DFT results

bare amorphous Al₂O₃ surface, reaction Hf(NEtMe)4 → Hf(NEtMe)3* + NEtMe* (Hf(NEtMe)4 = tetrakis(ethylmethylamido)hafnium), 1.11 nm² cell, gas at 10 Pa | transition-state theory on optB88-vdW//r²SCAN+rVV10 (remark: r2SCAN+rVV10 missed its lab check on sticking probabilities; an unconfirmed saddle; crowded by its periodic images; one patch of a glass that a learned potential made; with estimated vibrations) | log10(k_rev/s⁻¹) at 250 °C: 12.3
bare (0001) face of ruthenium, reaction AlMe2(OiPr) → AlMe(OiPr)* + Me* (AlMe2(OiPr) = isopropoxodimethylaluminium) at a full inhibitor layer of (dimethylamino)trimethylsilane (bound by SiMe3(NMe2) → SiC5H14N* + ½ H2; 1.9 per nm²), less one molecule per cell,, 1.57 nm² cell, gas at 10 Pa | transition-state theory on r²SCAN+rVV10 (remark: not checked against measurements; an unconfirmed saddle; with estimated vibrations) | log10(k_rev/s⁻¹) at 250 °C: 9.1 | log10 of the fraction of impinging molecules that react at 250 °C: 0.0
bare (110) face of molybdenum, reaction MoCl5 → MoCl4* + Cl* at a full inhibitor layer of phenol (bound by phenol → C6H5O* + ½ H2; 2.6 per nm²), 1.54 nm² cell, gas at 10 Pa | transition-state theory on r²SCAN+rVV10 (remark: not checked against measurements; each molecule is taken to wait as the bound ion; with estimated vibrations) | log10(k_rev/s⁻¹) at 400 °C: 12.1
bare (110) face of tungsten, reaction HfCp(NMe2)3 → C11H22HfN3* + H* (by C-H scission; HfCp(NMe2)3 = (cyclopentadienyl)tris(dimethylamido)hafnium) at a full inhibitor layer of C6H6 (bound by C6H6 → C6H5* + ½ H2; 2.7 per nm²), 1.48 nm² cell, gas at 10 Pa | transition-state theory on rev-vdW-DF2//r²SCAN+rVV10 (remark: not checked against measurements; a product has no bond to the surface, and might desorb; with estimated vibrations) | log10(k_rev/s⁻¹) at 250 °C: 8.3
TiN(100) (clean surface), reaction [C4H7O]* + Mo(NtBu)2(NMe2)2 → NMe2* + [C4H7O]Mo(NtBu)2(NMe2)* (Mo(NtBu)2(NMe2)2 = bis(tert-butylimido)bis(dimethylamido)molybdenum) at a full inhibitor layer of butanal (bound by butanal → C4H7O* + ½ H2; 5.6 per nm²), less one molecule per cell,, 1.78 nm² cell, gas at 10 Pa | transition-state theory on rev-vdW-DF2//r²SCAN+rVV10 (remark: not checked against measurements; a product has no bond to the surface, and might desorb; an unconfirmed saddle; other bonds change too; with estimated vibrations) | log10(k_rev/s⁻¹) at 250 °C: -5.4
amorphous SiO2 with 4.1 OH per nm², reaction O-H* + Ru(EtCp)(dmpd) → O-Ru(EtCp)* + Hdmpd (Ru(EtCp)(dmpd) = (2,4-dimethylpentadienyl)(ethylcyclopentadienyl)ruthenium) at a full inhibitor layer of acetic acid (bound by AcOH + OH* → C2H3O2* + H2O; 3.4 per nm²), 1.45 nm² cell, gas at 10 Pa | transition-state theory on optB88-vdW//r²SCAN+rVV10 (remark: not checked against measurements; from a constrained structure, not a true saddle; one patch of a glass that a learned potential made; the slab has a lower form; with estimated vibrations) | log10(k_rev/s⁻¹) at 250 °C: 11.2 | log10 of the fraction of impinging molecules that react at 250 °C: -12.1
a-HfO₂ (6.7 OH/nm²), reaction O-H* + HfCl4 → O-HfCl3* + HCl at a full inhibitor layer of bis(dimethylamino)dimethylsilane (bound by SiMe2(NMe2)2 + H* → SiC4H12N* + C2H7N; 1.7 per nm²), 1.19 nm² cell, gas at 10 Pa | transition-state theory on r²SCAN+rVV10 (remark: not checked against measurements; one patch of a glass that a learned potential made; other bonds change too; with estimated vibrations) | log10(k_rev/s⁻¹) at 250 °C: -3.1 | Ea,des of the gaseous product at 250 °C (Arrhenius): 0.30 eV | base-10 logarithm of the Arrhenius A factor for release of the gaseous product from the surface, in s⁻¹, at 250 °C: 14.2 | log10(k_des/s⁻¹) of the gaseous product at 250 °C: 11.3
bare (111) face of copper, reaction [C5H7O2]* + Zr(NMe2)4 → NMe2* + [C5H7O2]Zr(NMe2)3* (Zr(NMe2)4 = tetrakis(dimethylamido)zirconium) at a full inhibitor layer of acetylacetone (enol) (bound by Hacac → C5H7O2* + ½ H2; 2.7 per nm²), 1.48 nm² cell, gas at 10 Pa | transition-state theory on optB88-vdW//r²SCAN+rVV10 (remark: not checked against measurements; a product has no bond to the surface, and might desorb; from a constrained structure, not a true saddle; with estimated vibrations) | log10(k_rev/s⁻¹) at 250 °C: -1.7
bare C54-TiSi₂(001) slab, reaction SiMe3(NMe2) → C5H14NSi* + H* (by C-H scission; SiMe3(NMe2) = (dimethylamino)trimethylsilane), 1.57 nm² cell, gas at 10 Pa | transition-state theory on rev-vdW-DF2//r²SCAN+rVV10 (remark: this method missed its lab check on sticking probabilities; other bonds change too; the slab has a lower form) | log10(k_rev/s⁻¹) at 250 °C: 11.6
amorphous MoO3 with 4.1 OH per nm² (a model of molybdenum's native oxide), reaction O-H* + Ru(dmbd)(CO)3 → O-Ru(CO)3(dmbd·H)* (Ru(dmbd)(CO)3 = tricarbonyl(2,3-dimethylbutadiene)ruthenium), 1.46 nm² cell, gas at 10 Pa | transition-state theory on r²SCAN+rVV10 (remark: this method missed its lab check on sticking probabilities; a lower path may exist; a structure isn't fully relaxed; one patch of a glass that a learned potential made; the path was followed in a higher electronic state) | log10(k_rev/s⁻¹) at 250 °C: 5.2
amorphous Ta2O5 with 4.7 OH per nm², reaction O-H* + HfCl4 → O-HfCl3* + HCl at a full inhibitor layer of acetic acid (bound by AcOH + OH* → C2H3O2* + H2O; 3.9 per nm²), less one molecule per cell,, 1.27 nm² cell, gas at 10 Pa | transition-state theory on optB88-vdW//r²SCAN+rVV10 (remark: not checked against measurements; one patch of a glass that a learned potential made; other bonds change too; the slab has a lower form; with estimated vibrations) | log10(k_rev/s⁻¹) at 250 °C: 9.8 | Ea,des of the gaseous product at 250 °C (Arrhenius): 0.44 eV | log10(k_des/s⁻¹) of the gaseous product at 250 °C: 11.2
bare Co(0001), reaction MoF6 → MoF5* + F*, 0.84 nm² cell, gas at 10 Pa | transition-state theory on r²SCAN+rVV10 (remark: this method missed its lab check on sticking probabilities; other bonds change too) | log10(k_rev/s⁻¹) at 250 °C: 5.2